Computed values

DFT-PBE predicts that BaOs2Si2 (I4/mmm) has a volume of 20.5 Å³/atom. rev-vdW-DF2 predicts that BaTeI (Immm) has a volume of 43.8 Å³/atom.